ErAgW2O8 in C2/m, neutral O vacancy (site 1 of 5), 24-atom cell by DFT-HSE06 => calculated energy of the lowest unoccupied state relative to the highest occupied state 2.132 eV, total magnetic moment per cell 6 Bohr magnetons, maximum site-projected spin moment 2.970 Bohr magnetons
CdHg3ZnS5 in Cm, neutral interstitial H, 30-atom cell by optB86b-vdW => calculated energy of the lowest unoccupied state relative to the highest occupied state 0.000 eV
ZrSnPt2S8 in P-3m1, neutral Sn antisite on the S site (site 2 of 4), 36-atom cell by rev-vdW-DF2 => calculated energy of the lowest unoccupied state relative to the highest occupied state 0.000 eV
In3Al3PSb5 in P3m1, neutral P-on-Sb antisite (site 2 of 5), 36-atom cell by DFT-r2SCAN => calculated energy of the lowest unoccupied state relative to the highest occupied state 0.000 eV
Zn2VO4 in Imma, substitutional Ga on the Zn site (6-fold site), 1 in 8 by DFT-HSE06 => calculated energy of the lowest unoccupied state relative to the highest occupied state 0.000 eV, total magnetic moment per cell 5 Bohr magnetons, maximum site-projected spin moment 1.060 Bohr magnetons
Cd3Hg3S5Te in P3m1 by WC => calculated energy of the lowest unoccupied state relative to the highest occupied state 0.000 eV
orthorhombic SiSe2, substitutional Ru on the Si site, 1 in 12 by optPBE-vdW => calculated energy of the lowest unoccupied state relative to the highest occupied state 0.339 eV
MgTa2N4 in Cmcm, neutral N vacancy (next to 4 Ta), 42-atom cell by r2SCAN+D3(BJ) => calculated energy of the lowest unoccupied state relative to the highest occupied state 0.000 eV
Rb2CrF5 in P4/mmm, neutral Cr vacancy, 32-atom cell by DFT-HSE06 => calculated energy of the lowest unoccupied state relative to the highest occupied state 0.272 eV, total magnetic moment per cell 2 Bohr magnetons, maximum site-projected spin moment 1.765 Bohr magnetons
Ga3AlN2P2 in P1 by DFT-HSE06 => calculated energy of the lowest unoccupied state relative to the highest occupied state 0.059 eV
Mg2FeTaO6 in R3, substitutional Cl on the O site (site 1 of 2), 16.7% Cl by DFT-HSE06 (remark: not the ground state) => calculated energy of the lowest unoccupied state relative to the highest occupied state 3.530 eV, total magnetic moment per cell 4 Bohr magnetons, maximum site-projected spin moment 3.490 Bohr magnetons
Ga4P2AsSb in P2221, N substituting for P (site 1 of 2), 1 in 8 by HISS => calculated energy of the lowest unoccupied state relative to the highest occupied state 0.700 eV
Sr2BiNbO6 in R3, neutral O interstitial, 30-atom cell by DFT-HSE06 => calculated energy of the lowest unoccupied state relative to the highest occupied state 1.437 eV
MgZn3Se2Te2 in P3m1, substitutional Sb on the Zn site (next to 1 Se and 3 Te), 1 in 12 by DD-RSH-CAM => calculated energy of the lowest unoccupied state relative to the highest occupied state 0.000 eV
CuInTe2 in I-42d, substitutional Ti on the Cu site, 1 in 8 by DFT-PBEsol (remark: doubtful: the moment doesn't fit the electron count, so bands are partly filled on this k-mesh) => calculated energy of the lowest unoccupied state relative to the highest occupied state 0.000 eV
CaRu2O6 in P-31m, neutral O vacancy, 27-atom cell by vdW-DF2 => calculated energy of the lowest unoccupied state relative to the highest occupied state 0.000 eV